Computed values

We ran DFT-HSE06 on S substituting for O in Rb2CdSe2O6 (R-3m) (1 in 24) and found that its a is 5.857 Å, its unit-cell parameter c is 20.14 Å, its mean shortest interatomic distance from the doping site is 2.144 Å and its change in average atomic volume is 3.106 %.